DFT results

Q: What does PBE+D3(BJ) give for GaB3N3As (Cm, monoclinic)?
A: The volume per atom is 12 Å³ per atom.